## an adlayer of CH3O on Si/Ti-terminated C54-TiSi2(131) (axes a < b < c), 1.11 nm² cell
rev-vdW-DF2 results
remark: not checked against measurements
average formation energy per adsorbate at a coverage of 0.9 nm⁻², relative to gas-phase CH<sub>4</sub>, H<sub>2</sub>O and H<sub>2</sub>: -0.66 eV
average formation energy per adsorbate at a coverage of 2.7 nm⁻², relative to gas-phase CH<sub>4</sub>, H<sub>2</sub>O and H<sub>2</sub>: -0.67 eV
average formation energy per adsorbate at a coverage of 5.4 nm⁻², relative to gas-phase CH<sub>4</sub>, H<sub>2</sub>O and H<sub>2</sub>: -0.32 eV
average formation energy per adsorbate at a coverage of 6.3 nm⁻², relative to gas-phase CH<sub>4</sub>, H<sub>2</sub>O and H<sub>2</sub>: -0.21 eV
average formation energy per adsorbate at a coverage of 9.0 nm⁻², relative to gas-phase CH<sub>4</sub>, H<sub>2</sub>O and H<sub>2</sub>: 0.01 eV
average formation energy per adsorbate at a coverage of 10.0 nm⁻², relative to gas-phase CH<sub>4</sub>, H<sub>2</sub>O and H<sub>2</sub>: 0.19 eV

## an adlayer of atomic Si on Co(0001), 0.85 nm² cell
optB88-vdW//rev-vdW-DF2 results
remark: not checked against measurements; at best metastable in rev-vdW-DF2
adlayer formation energy per adsorbate at 16.5/nm², with gaseous SiH<sub>4</sub> and H<sub>2</sub> as reference states: -0.45 eV

## adsorbed layer of P atoms on Rh(211), supercell area of 1.07 nm²
RPBE//rev-vdW-DF2 results
remark: the surface itself rearranges; at best metastable in rev-vdW-DF2; may be far too high, as forms that rebuild the surface were set aside
adlayer formation energy per adsorbate at 20.6/nm², with gaseous PH<sub>3</sub> and H<sub>2</sub> as reference states: -0.43 eV

## atomic carbon adsorbed as a layer on Si-terminated tetragonal MoSi<sub>2</sub>(112), supercell area of 1.24 nm²
RPBE//rev-vdW-DF2 results
remark: not checked against measurements; the surface itself rearranges
adlayer formation energy per adsorbate at 2.4/nm², with gaseous CH<sub>4</sub> and H<sub>2</sub> as reference states: 2.62 eV
adlayer formation energy per adsorbate at 4.8/nm², with gaseous CH<sub>4</sub> and H<sub>2</sub> as reference states: 2.62 eV